DFT results

[DFT-r2SCAN] RuIn₃ (100) in P4₂/mnm, 14.0-Å-thick slab: E_vac − EF = 4.05 eV
[r²SCAN+D3(BJ)] Bi2Sb4Se3Te6 in P3m1, Pb substituting for Bi (next to 6 Te), 1 in 6: unit-cell parameter a = 4.221 Å, lattice constant c = 30.53 Å, average distance from the dopant site to its 6 nearest neighbors = 3.200 Å, relative change in volume per atom = -0.212 %
[DFT-r2SCAN] RuRhCoAl in P3m1, (11-20) surface, 8.2 Å film: mean nearest-neighbor separation = 2.460 Å, separation of the film's two opposite outermost atomic planes = 7.119 Å, minimum interatomic distance = 2.364 Å
[DFT-r2SCAN] Y₃Ga₂Ge₂ in C2/m: unit-cell parameter a = 10.71 Å, cell parameter along the b axis = 4.229 Å, lattice constant c = 7.466 Å, mass density = 5.912 g/cc, mean nearest-neighbor separation = 2.704 Å, β (conventional cell) = 113.7 °
[DFT (LDA)] W₅Mo₂C₇ in P-6m2: N(E) within ~0.4 eV of EF = 0.183 states/eV per atom
[DFT-HSE06] Mn4FePtNi4 in P4/m, (110) surface, 18.8 Å film: E_vac − EF = 3.64 eV
[HISS] FeCo₂ (001) in C2/m, 15.8-Å-thick slab: net spin moment = 2.28 μ_B/atom
[DFT-PBEsol] Sn₃Si₆C (010) in Imm2, 5.9-Å-thick slab: N(E) within ~0.2 eV of EF = 0.350 states/eV per atom